Calculated properties

According to PBEsol, BeZnS2 in P3m1, trigonal (-3% axial strain in the [1-100] direction) has a volume of 16.4 Å^3/atom.
According to r2SCAN+SOC, Co2HfSi2 in I4/mmm (-1.5% biaxial strain in the (100) plane) has a volume of 12.8 Å^3/atom.